Calculated properties

- adsorbed CH2CNCH2 on Al-terminated RuAl(100): rev-vdW-DF2 minimum bond length from adsorbed-species carbon to surface aluminum 2.04 Å, minimum bond length from adsorbed-species nitrogen to surface aluminum 1.97 Å, d(C–H) in the adsorbate 1.10 Å, C-C bond length of the adsorbed species 1.45 Å, largest C-N bond length inside the adsorbate 1.46 Å